r2SCAN with HSE06 band edges gives S on Cl's site in Ca2VO4Cl (space group Pbcm) a transition level above valence band (0/-1) of 2.72 eV and a transition level below conduction band (0/-1) of 2.21 eV. HSE06 predicts that Si on C's site next to interstitial C in 4H-SiC (space group P63mc) (remark: Si_C–C_i(+2) has rearranged away from the named sites) has a transition level above valence band (+2/0) of 2.24 eV and a transition level below conduction band (+2/0) of 0.90 eV.